Simulation summary

Calculations on Ru at the Σ5 (210)[001] symmetric tilt grain boundary in fcc Ir (dopant on Ir site, 3.03 dopant atoms/nm²) with r²SCAN (remark: the solute's site lies off the boundary plane) yield a nearest-neighbor Ru-Ir distance (shortest) of 2.59 Å, a Ru solute Bader net charge of 0.39 e and a change in grain boundary normal expansion with respect to the clean boundary of -0.02 Å.